DFT results

ZnPt$_{3}$Ti$_{2}$(100) slab [C2/m], 8.2 Å film / r2SCAN / surface energy γ: 1.92 J m-2
SnZnGe2O6 [C2/c], (001) surface, 10.6 Å film / vdW-DF-C09 (remark: doubtful: it includes the strain energy of another functional's geometry) / surface energy γ: 0.57 J m-2
HgCd$_{2}$SeTe$_{2}$(010) slab [Cmc2$_{1}$], 7.8 Å film / TM (remark: doubtful: it includes the strain energy of another functional's geometry) / surface energy γ: 0.21 J m-2
KNaPH [P3m1], (11-20) surface, 9.9 Å film / HSE06 / surface energy γ: 0.41 J m-2